{"compound": "TiMoVN₃", "space_group": "Imm2", "system": "at 6 GPa", "method": "r2SCAN meta-GGA", "cell parameter a [angstrom]": 2.935, "lattice parameter b [angstrom]": 4.192, "unit-cell parameter c [angstrom]": 9.061, "calculated density [g cm⁻³]": 7.053, "average nearest-neighbour interatomic distance [angstrom]": 2.056, "distance from titanium to the closest atom in its first coordination shell [angstrom]": 2.049}
{"compound": "Pb₆SSe₃Te₂", "space_group": "Pm", "method": "DFT (PBEsol)", "cell parameter a [angstrom]": 7.576, "lattice parameter b [angstrom]": 4.370, "unit-cell parameter c [angstrom]": 10.71, "calculated density [g cm⁻³]": 8.279, "average nearest-neighbour interatomic distance [angstrom]": 3.049, "conventional unit cell angle β [°]": 90.07}
{"compound": "KLi₂F₃", "space_group": "Immm", "system": "at 4.5 GPa", "method": "DFT (PBEsol)", "cell parameter a [angstrom]": 2.936, "lattice parameter b [angstrom]": 4.835, "unit-cell parameter c [angstrom]": 9.386, "calculated density [g cm⁻³]": 2.742, "average nearest-neighbour interatomic distance [angstrom]": 1.997, "mean distance d_avg of the 8 nearest atoms from the K site [angstrom]": 2.571}
{"compound": "PtNi₃Si₄", "space_group": "Pm", "system": "-0.5% biaxial strain in the (001) plane", "method": "DFT (PBEsol)", "cell parameter a [angstrom]": 5.167, "lattice parameter b [angstrom]": 3.410, "unit-cell parameter c [angstrom]": 5.700, "calculated density [g cm⁻³]": 7.994, "average nearest-neighbour interatomic distance [angstrom]": 2.297, "distance from nickel to the closest atom in its first coordination shell [angstrom]": 2.235}